Relaxed structures from a DFT study of Be on Si's site at the C core of the 90° Shockley partial in SiC (F-43m)

They can include metastable forms and reference structures, such as a clean host or a free molecule. Learned potentials proposed many of the starting structures, and made any amorphous part.

The defect in the dipole's cell (BeC288Si287, charge +2), relaxed in r2SCAN:
576
Lattice="15.0888 -15.1411 0.0158 16.9147 15.1411 -0.0209 0 0 12.3218" pbc="T T T"
C 8.443 -7.888 0.016
C 15.639 -5.362 0.004
Si 22.667 -4.795 0.008
Si 6.601 -4.709 0.011
C 22.706 -2.965 -0.001
C 27.829 -2.873 0.022
C 6.529 -2.81 0.006
C 12.185 -2.822 0.002
Si 2.881 -2.205 0.009
Si 14.028 -2.2 0.002
C 2.639 -0.312 0.023
C 14.278 -0.312 0.003
Si 6.047 0.373 0.027
C 16.273 2.214 -0.003
C 27.3 2.178 -0.007
Si 18.081 2.843 -0.006
Si 12.825 2.911 -0.003
C 18.152 4.733 0
C 23.554 4.67 0.028
C 12.861 4.772 0.003
Si 19.95 5.349 0.004
Si 25.355 5.325 0.002
Si 14.627 5.388 0
C 9.337 7.249 -0.005
C 19.967 7.249 0.002
C 14.631 7.265 0.004
Si 11.096 7.877 0.019
Si 16.398 7.892 -0.001
Si 21.755 7.877 0.006
C 11.067 9.74 0.045
C 16.362 9.78 -0.005
C 21.733 9.783 -0.004
Si 12.809 10.38 0.011
Si 18.127 10.407 -0.008
C 18.037 12.3 -0.015
Si 14.468 12.917 -0.016
Be 24.406 -2.69 0.075
Si 10.934 0.51 0.108
Si 23.542 2.742 0.05
C 25.285 -0.162 0.897
Si 8.786 0.519 1.199
C 26.658 -0.357 1.349
C 13.066 -12.929 1.546
Si 14.825 -12.289 1.55
C 14.743 -10.403 1.548
C 20.033 -10.368 1.531
Si 16.508 -9.767 1.546
C 11.131 -7.886 1.547
C 16.489 -7.884 1.544
C 21.775 -7.881 1.537
Si 12.931 -7.253 1.547
Si 18.259 -7.251 1.542
Si 23.545 -7.277 1.547
C 12.962 -5.351 1.547
C 18.283 -5.372 1.542
C 7.549 -5.307 1.547
Si 20.061 -4.758 1.539
Si 9.364 -4.674 1.512
Si 14.769 -4.73 1.545
C 20.144 -2.876 1.54
C 14.871 -2.836 1.546
C 9.403 -2.737 1.458
Si 21.95 -2.323 1.518
Si 26.898 -2.301 1.54
Si 11.323 -2.164 1.526
Si 16.693 -2.207 1.537
C 22.189 -0.417 1.488
C 16.928 -0.318 1.524
Si 18.759 0.306 1.494
Si 30.196 0.322 1.514
C 3.266 2.228 1.533
C 13.639 2.228 1.538
C 18.96 2.195 1.527
C 8.448 2.321 1.472
Si 26.309 2.737 1.543
Si 20.799 2.794 1.531
Si 4.982 2.912 1.514
Si 15.426 2.859 1.538
Si 10.203 2.959 1.529
C 15.491 4.743 1.54
C 20.848 4.7 1.542
C 26.255 4.664 1.537
C 10.217 4.8 1.538
Si 6.697 5.411 1.509
Si 11.987 5.398 1.542
Si 17.274 5.371 1.539
C 22.669 7.241 1.548
C 17.289 7.261 1.539
Si 13.742 7.888 1.544
Si 19.07 7.887 1.539
C 13.708 9.767 1.545
C 19.041 9.785 1.535
Si 15.459 10.402 1.535
Si 20.82 10.42 1.535
C 15.373 12.29 1.523
Si 17.114 12.929 1.523
C 16.911 14.823 1.517
Si 11.141 -9.801 1.55
Si 7.544 -7.244 1.558
C 23.53 -5.436 1.552
Si 25.258 -4.759 1.603
C 3.829 -2.819 1.555
Si 5.61 -2.161 1.567
C 5.34 -0.267 1.608
C 11.714 -0.294 1.584
Si 3.475 0.347 1.561
Si 13.491 0.344 1.552
C 24.419 2.077 1.624
Si 22.655 5.314 1.564
C 11.983 7.258 1.552
C 25.195 -2.878 1.666
Si 23.868 0.178 2.006
C 9.087 -0.28 2.929
Si 8.59 -2.123 3.033
C 29.318 -0.326 3.026
Si 21.328 0.242 3.023
Si 27.48 0.277 3.022
Si 7.582 2.962 3.021
C 7.581 4.805 3.045
C 15.723 -12.925 3.09
Si 17.467 -12.279 3.091
C 12.057 -10.419 3.089
C 17.398 -10.401 3.086
Si 13.84 -9.778 3.087
Si 19.15 -9.755 3.08
C 8.443 -7.893 3.095
C 13.823 -7.885 3.086
C 19.13 -7.889 3.082
Si 15.607 -7.255 3.084
Si 20.893 -7.271 3.078
Si 10.237 -7.238 3.085
C 15.64 -5.365 3.084
C 20.896 -5.419 3.084
C 10.254 -5.307 3.073
Si 22.662 -4.845 3.089
Si 6.651 -4.655 3.092
Si 12.078 -4.709 3.086
Si 17.427 -4.737 3.081
C 22.66 -3.024 3.095
C 27.831 -2.863 3.081
C 12.155 -2.804 3.093
C 17.526 -2.849 3.079
C 6.648 -2.678 3.091
Si 2.871 -2.206 3.088
Si 14.018 -2.195 3.087
Si 19.323 -2.235 3.071
C 2.641 -0.311 3.088
C 14.277 -0.307 3.102
C 19.537 -0.344 3.053
Si 0.832 0.327 3.074
Si 16.101 0.328 3.078
Si 10.867 0.364 3.1
C 21.668 2.135 3.091
C 11.014 2.245 3.062
C 16.28 2.214 3.075
C 27.261 2.166 3.068
C 5.831 2.344 3.066
Si 18.088 2.841 3.071
Si 29.052 2.827 3.062
Si 12.792 2.87 3.075
C 12.843 4.746 3.08
C 18.157 4.734 3.076
C 23.557 4.654 3.117
Si 25.359 5.318 3.085
Si 9.344 5.415 3.072
Si 14.618 5.375 3.079
Si 19.957 5.351 3.08
C 9.335 7.262 3.079
C 14.625 7.255 3.081
C 19.977 7.259 3.078
Si 11.098 7.878 3.089
Si 16.394 7.887 3.078
Si 21.771 7.892 3.083
C 11.073 9.739 3.107
C 16.359 9.775 3.074
C 21.763 9.821 3.074
Si 12.813 10.385 3.082
Si 18.124 10.404 3.073
C 18.031 12.296 3.064
Si 14.464 12.922 3.054
Si 24.339 -2.352 3.247
Si 5.994 0.505 3.186
Si 23.544 2.724 3.193
C 23.802 -0.512 3.805
Si 8.131 0.524 4.284
C 22.277 -0.509 4.431
C 13.05 -12.935 4.627
Si 14.816 -12.295 4.629
C 14.739 -10.407 4.629
C 20.033 -10.365 4.629
Si 11.154 -9.782 4.631
Si 16.505 -9.77 4.627
C 11.14 -7.874 4.624
C 16.487 -7.887 4.625
C 21.777 -7.878 4.621
Si 18.257 -7.253 4.622
Si 23.545 -7.275 4.636
Si 7.544 -7.245 4.636
Si 12.935 -7.249 4.625
C 12.966 -5.351 4.622
C 18.281 -5.377 4.623
C 23.54 -5.426 4.643
C 7.549 -5.31 4.632
Si 20.055 -4.769 4.621
Si 9.362 -4.676 4.625
Si 14.771 -4.73 4.623
C 20.122 -2.897 4.622
C 3.815 -2.833 4.623
C 14.874 -2.838 4.622
C 9.399 -2.739 4.626
Si 21.893 -2.341 4.615
Si 26.951 -2.269 4.632
Si 5.586 -2.165 4.627
Si 11.292 -2.163 4.65
Si 16.692 -2.207 4.619
C 26.737 -0.374 4.56
C 16.925 -0.318 4.617
Si 3.429 0.345 4.638
Si 13.444 0.349 4.642
Si 18.738 0.311 4.602
Si 30.175 0.314 4.584
C 3.262 2.23 4.619
C 13.631 2.228 4.618
C 18.948 2.201 4.613
C 8.439 2.323 4.558
Si 20.78 2.808 4.62
Si 26.347 2.807 4.643
Si 4.982 2.916 4.622
Si 10.197 2.92 4.596
Si 15.424 2.855 4.615
C 15.49 4.741 4.618
C 20.842 4.709 4.623
C 26.284 4.708 4.622
C 10.214 4.776 4.607
Si 22.65 5.322 4.645
Si 6.699 5.41 4.596
Si 11.982 5.39 4.619
Si 17.275 5.368 4.617
C 22.667 7.245 4.625
C 11.98 7.255 4.627
C 17.288 7.258 4.618
Si 13.741 7.884 4.619
Si 19.069 7.882 4.618
C 13.707 9.76 4.617
C 19.038 9.779 4.612
Si 15.458 10.401 4.612
Si 20.816 10.412 4.613
C 15.369 12.291 4.6
Si 17.112 12.93 4.602
C 16.907 14.824 4.588
Si 25.292 -4.811 4.677
C 25.268 -2.96 4.733
C 5.205 -0.29 4.675
C 11.572 -0.272 4.689
C 24.567 2.137 4.745
Si 24.992 0.259 4.985
C 7.829 -0.29 5.999
Si 8.324 -2.157 6.106
C 19.622 -0.341 6.106
C 29.369 -0.337 6.13
Si 21.502 0.251 6.062
Si 27.572 0.263 6.098
C 21.69 2.151 6.14
C 5.877 2.256 6.146
Si 7.586 2.946 6.108
C 7.579 4.792 6.13
Si 9.344 5.398 6.147
C 18.035 12.299 6.146
Si 14.469 12.908 6.145
C 15.718 -12.926 6.17
Si 17.462 -12.279 6.172
C 12.058 -10.414 6.172
C 17.398 -10.397 6.167
Si 13.838 -9.776 6.17
Si 19.148 -9.739 6.162
C 8.443 -7.887 6.177
C 13.822 -7.882 6.167
C 19.137 -7.87 6.163
Si 15.607 -7.253 6.166
Si 20.905 -7.251 6.162
Si 10.24 -7.247 6.165
C 15.639 -5.363 6.165
C 20.923 -5.382 6.165
C 10.268 -5.331 6.153
Si 22.697 -4.786 6.182
Si 6.601 -4.709 6.171
Si 12.087 -4.72 6.163
Si 17.428 -4.735 6.163
C 22.746 -2.902 6.184
C 27.842 -2.909 6.168
C 6.529 -2.81 6.166
C 12.184 -2.823 6.162
C 17.527 -2.845 6.16
Si 2.88 -2.205 6.17
Si 14.027 -2.2 6.163
Si 19.329 -2.225 6.154
C 2.639 -0.312 6.185
C 14.278 -0.312 6.164
Si 0.82 0.325 6.163
Si 16.09 0.327 6.152
Si 6.047 0.373 6.187
C 16.273 2.214 6.156
C 27.275 2.157 6.17
C 11.061 2.345 6.152
Si 18.081 2.843 6.154
Si 23.544 2.75 6.231
Si 29.05 2.832 6.157
Si 12.825 2.911 6.156
C 18.152 4.733 6.159
C 23.551 4.675 6.188
C 12.861 4.772 6.16
Si 19.951 5.348 6.164
Si 25.353 5.325 6.166
Si 14.627 5.388 6.159
C 9.338 7.245 6.155
C 19.967 7.248 6.161
C 14.63 7.265 6.161
Si 11.1 7.864 6.175
Si 16.397 7.892 6.158
Si 21.756 7.875 6.165
C 11.076 9.723 6.199
C 16.361 9.779 6.154
C 21.733 9.782 6.155
Si 12.821 10.364 6.163
Si 18.126 10.406 6.152
Si 24.517 -2.324 6.33
Si 10.934 0.509 6.268
C 25.062 -0.496 6.784
Si 8.786 0.518 7.359
C 26.592 -0.492 7.491
C 9.403 -2.736 7.619
C 8.448 2.319 7.632
C 13.06 -12.935 7.708
Si 14.819 -12.293 7.711
C 14.741 -10.406 7.709
C 20.033 -10.368 7.692
Si 11.133 -9.806 7.713
Si 16.507 -9.768 7.707
C 11.129 -7.888 7.708
C 16.49 -7.884 7.705
C 21.775 -7.882 7.698
Si 12.928 -7.255 7.708
Si 23.545 -7.288 7.709
Si 7.544 -7.241 7.719
Si 18.26 -7.249 7.704
C 12.961 -5.352 7.708
C 18.286 -5.37 7.702
C 23.538 -5.446 7.716
C 7.549 -5.305 7.708
Si 20.063 -4.754 7.706
Si 9.364 -4.674 7.673
Si 14.768 -4.731 7.706
C 20.14 -2.871 7.698
C 3.829 -2.82 7.715
C 14.868 -2.836 7.706
Si 21.92 -2.28 7.718
Si 26.956 -2.332 7.722
Si 5.61 -2.162 7.727
Si 11.323 -2.163 7.687
Si 16.689 -2.206 7.699
C 22.171 -0.388 7.661
C 11.714 -0.293 7.745
C 16.925 -0.317 7.686
Si 3.476 0.347 7.721
Si 13.491 0.345 7.713
Si 18.756 0.309 7.662
Si 30.178 0.313 7.676
C 3.267 2.228 7.694
C 13.639 2.229 7.698
C 18.957 2.198 7.689
Si 26.272 2.725 7.716
Si 20.795 2.799 7.697
Si 4.983 2.912 7.675
Si 15.426 2.86 7.699
Si 10.203 2.956 7.69
C 15.49 4.744 7.7
C 20.846 4.704 7.703
C 26.246 4.664 7.7
C 10.218 4.796 7.697
Si 22.654 5.321 7.727
Si 6.697 5.409 7.67
Si 11.988 5.391 7.702
Si 17.274 5.371 7.7
C 11.985 7.248 7.711
C 22.667 7.245 7.709
C 17.287 7.261 7.7
Si 13.743 7.883 7.705
Si 19.07 7.886 7.7
C 13.709 9.758 7.707
C 19.04 9.784 7.696
Si 15.459 10.399 7.697
Si 20.82 10.419 7.695
C 15.372 12.285 7.687
Si 17.111 12.927 7.685
C 16.902 14.821 7.679
Si 25.286 -4.832 7.781
C 5.341 -0.268 7.769
C 24.387 2.105 7.82
C 25.254 -2.992 7.868
Si 23.919 0.228 8.048
C 9.087 -0.28 9.091
Si 27.399 0.261 9.135
C 15.724 -12.926 9.248
C 12.054 -10.422 9.249
C 17.398 -10.402 9.247
Si 13.836 -9.781 9.247
Si 19.149 -9.756 9.241
C 13.822 -7.887 9.246
C 19.13 -7.89 9.242
Si 15.606 -7.255 9.245
Si 20.893 -7.272 9.241
Si 10.236 -7.237 9.245
C 15.639 -5.366 9.243
C 20.897 -5.419 9.243
C 10.254 -5.305 9.234
Si 12.078 -4.708 9.247
Si 17.426 -4.736 9.242
C 22.665 -3.023 9.244
C 17.522 -2.848 9.237
Si 2.871 -2.207 9.248
Si 14.018 -2.194 9.248
Si 19.318 -2.229 9.238
Si 8.59 -2.123 9.194
C 2.641 -0.312 9.247
C 19.539 -0.339 9.218
C 29.284 -0.333 9.179
Si 0.831 0.326 9.231
Si 16.101 0.328 9.241
Si 21.338 0.256 9.19
C 11.014 2.244 9.224
C 16.278 2.215 9.237
C 27.25 2.161 9.228
C 5.83 2.342 9.226
Si 18.087 2.841 9.234
Si 29.039 2.82 9.221
Si 12.792 2.87 9.237
Si 7.582 2.959 9.182
C 12.843 4.745 9.243
C 18.156 4.735 9.238
C 7.58 4.8 9.205
Si 25.353 5.324 9.246
Si 9.343 5.408 9.233
Si 14.617 5.375 9.242
Si 19.956 5.353 9.243
C 9.336 7.251 9.239
C 14.624 7.255 9.246
C 19.976 7.26 9.24
Si 16.393 7.887 9.241
Si 21.77 7.895 9.245
C 16.357 9.774 9.238
C 21.763 9.822 9.236
Si 18.122 10.403 9.234
C 18.03 12.295 9.225
Si 14.458 12.917 9.221
Si 17.467 -12.28 9.251
C 8.442 -7.888 9.256
Si 22.665 -4.847 9.252
Si 6.651 -4.655 9.253
C 27.842 -2.892 9.271
C 12.155 -2.803 9.254
C 6.648 -2.678 9.252
C 14.277 -0.306 9.264
Si 10.867 0.363 9.261
Si 5.994 0.504 9.346
C 21.659 2.149 9.26
Si 23.532 2.751 9.344
C 23.548 4.675 9.289
Si 11.104 7.855 9.258
C 11.087 9.697 9.28
Si 12.816 10.369 9.254
Si 24.349 -2.367 9.448
C 23.834 -0.519 9.928
Si 8.132 0.523 10.446
C 22.298 -0.518 10.576
C 26.735 -0.377 10.737
Si 30.173 0.314 10.726
C 8.439 2.322 10.719
C 16.906 14.824 10.742
C 13.053 -12.934 10.78
Si 14.817 -12.295 10.786
C 14.739 -10.408 10.788
C 20.032 -10.368 10.789
Si 11.154 -9.78 10.789
Si 16.505 -9.771 10.787
C 11.14 -7.873 10.784
C 16.486 -7.888 10.785
C 21.774 -7.885 10.78
Si 18.255 -7.255 10.782
Si 23.543 -7.279 10.794
Si 7.543 -7.243 10.797
Si 12.935 -7.248 10.785
C 12.967 -5.35 10.782
C 18.276 -5.379 10.781
C 23.535 -5.44 10.797
C 7.549 -5.308 10.794
Si 20.051 -4.771 10.782
Si 25.289 -4.807 10.831
Si 9.362 -4.675 10.787
Si 14.772 -4.73 10.783
C 20.118 -2.898 10.772
C 3.816 -2.833 10.784
C 14.875 -2.838 10.783
C 9.399 -2.738 10.787
Si 21.907 -2.361 10.788
Si 26.912 -2.283 10.807
Si 5.586 -2.166 10.787
Si 11.292 -2.163 10.811
Si 16.694 -2.207 10.78
C 5.206 -0.29 10.836
C 16.926 -0.318 10.78
Si 3.429 0.345 10.798
Si 13.443 0.349 10.804
Si 18.742 0.311 10.765
C 3.262 2.228 10.779
C 13.631 2.228 10.78
C 18.946 2.202 10.778
Si 20.776 2.811 10.783
Si 26.351 2.813 10.795
Si 4.981 2.914 10.783
Si 10.197 2.92 10.758
Si 15.424 2.856 10.777
C 15.489 4.741 10.781
C 20.84 4.713 10.788
C 26.283 4.712 10.78
C 10.214 4.775 10.77
Si 22.647 5.331 10.808
Si 6.698 5.406 10.756
Si 11.982 5.387 10.786
Si 17.274 5.368 10.779
C 11.981 7.249 10.799
C 17.287 7.258 10.78
C 22.665 7.251 10.791
Si 13.74 7.884 10.789
Si 19.069 7.882 10.78
C 13.707 9.761 10.793
C 19.038 9.779 10.774
Si 15.457 10.402 10.777
Si 20.816 10.412 10.774
C 15.369 12.292 10.766
Si 17.112 12.929 10.762
C 25.26 -2.982 10.885
C 11.571 -0.272 10.85
C 24.568 2.136 10.905
Si 25.007 0.255 11.128
C 7.829 -0.29 12.161
Si 21.524 0.239 12.207
Si 27.629 0.297 12.215
C 15.718 -12.927 12.329
Si 17.462 -12.28 12.332
C 12.065 -10.406 12.33
C 17.396 -10.4 12.328
Si 13.843 -9.771 12.33
Si 19.145 -9.743 12.323
C 13.824 -7.879 12.328
C 19.129 -7.88 12.323
Si 15.608 -7.252 12.326
Si 20.896 -7.262 12.32
Si 10.241 -7.246 12.326
C 20.901 -5.408 12.323
C 10.269 -5.331 12.314
Si 12.087 -4.72 12.324
Si 17.428 -4.735 12.323
C 17.531 -2.846 12.321
Si 8.324 -2.157 12.267
Si 19.338 -2.231 12.312
C 19.635 -0.344 12.266
C 29.395 -0.329 12.286
Si 0.82 0.326 12.319
Si 16.09 0.327 12.313
C 21.694 2.144 12.299
C 5.876 2.256 12.308
C 11.061 2.346 12.314
Si 29.067 2.846 12.31
Si 7.585 2.947 12.27
C 7.579 4.793 12.291
Si 9.344 5.401 12.309
